gas-phase dissociation Ta(iPr)Cl4 → Ta(iPr)Cl3 + Cl; PBE0-D3(BJ)//ωB97X-D3(BJ) (remark: not checked against measurements); bond dissociation energy at 0 K: 3.84 eV
CH$_2$C(C)CH* dissociation into CH$_2$CC* and CH* on Ru(10$\bar{1}$1); r2SCAN+rVV10//rev-vdW-DF2 (remark: the same calculation in rev-vdW-DF2 missed its lab check); forward barrier E$_a$,fwd, referenced to the adsorbed reactant: 0.67 eV
β-Ga2O3 (space group C2/m), vacancy of Ga next to interstitial H, charge -2, on the Ga site with 4 O at 1.84 to 1.87 Å, the Ga site with 4 O at 1.84 to 1.87 Å and the Ga site with 4 O at 1.84 to 1.87 Å; r2SCAN; QTAIM charge of a single Ga atom 1.0 Å away from the defect centre: 1.99 e; q$_{Bader}$(O) averaged over 2 atoms 1.5 Å from the defect center: -1.32 e; QTAIM charge of a single O atom 1.7 Å away from the defect centre: -1.33 e; QTAIM charge of a single Ga atom 2.3 Å away from the defect centre: 1.95 e; QTAIM charge of a single O atom 2.5 Å away from the defect centre: -1.29 e; q$_{Bader}$(O) averaged over 3 atoms 2.6 Å from the defect center: -1.31 e
gas-phase dissociative electron attachment e⁻ + Ga(Me-amd) → Ga⁻ + Me-amd, Me-amd: N,N'-dimethylacetamidinato; ωB97M-V//ωB97X-D3(BJ) (remark: not checked against measurements; an atom's spin-orbit lowering may be too small); E$_{th}$ (thermochemical, 0 K): 3.43 eV